Computed values

hybrid DFT (HSE06) predicts that BeCd₄MgSe₆ (P3m1, trigonal) (same cell size and shape as MgBeZn₄Se₆) has a theoretical energy band gap of 2.21 eV.
LAK gives LaYAl2O6 (Imm2) (at 12 GPa) a theoretical energy band gap of 4.77 eV.